Calculated properties

Calculations on Ba8Bi4H2O (space group I4/mmm, tetragonal) with r2SCAN shifted to the HSE06 gap with spin–orbit coupling yield a refractive index perpendicular to the c axis at 589 nm of 3.53 and a refractive index nc at 589 nm of 3.81.